DFT results

* CdI (C2/m): DD-r2SCANH with spin-orbit coupling DD-r2SCANH minimum direct gap minus fundamental gap 0.09 eV
* Ba$_{2}$LuIn$_{3}$O$_{8}$ (Pmc2$_{1}$, No. 26): DD-r2SCANH with spin-orbit coupling DD-r2SCANH minimum direct gap minus fundamental gap 0.06 eV